{"compound": "orthorhombic Au2RbPSe4", "space_group": "I222, orthorhombic", "method": "r²SCAN+D3(BJ)-ATM", "formation energy [eV per atom]": -0.43}
{"compound": "ZrS2Br2", "space_group": "P-1", "system": "sheet, 1 layer", "method": "HSE06+D3(BJ)", "remark": "doubtful: it includes the strain energy of another functional's geometry", "formation energy [eV per atom]": -1.43}
{"compound": "rhombohedral CuAg4S2", "space_group": "R-3m, rhombohedral", "method": "BEEF-vdW", "formation energy [eV per atom]": -0.02}
{"compound": "Ba3Mo2O9", "space_group": "R-3c", "method": "r2SCAN meta-GGA", "formation energy [eV per atom]": -2.83}